## ZrNi5 [Cmmm], in the TiNi5 lattice
HSE06 results
computed bandgap energy: 0.0 eV
experiment: unstrained ZrNi5 (AuBe5 type, F-43m): band gap = 0 eV (a metal, no gap)

## Ga3Al4P6Sb [R3m]
PBEsol results
computed bandgap energy: 0.0 eV